Simulation summary

formula & space group & system & theory & result \\
\hline
Li2CaGeO4 & I-42m, #121 & (100) surface, 7.7 Å thick & HSE06@PBE & calculated bandgap energy 5.17 eV \\
pyrite-type NiS2 & Pa-3 & (110) surface, 5.9 Å film & revPBE & electronic density of states near the Fermi level (within about 0.2 eV) 0.673 states/eV per atom \\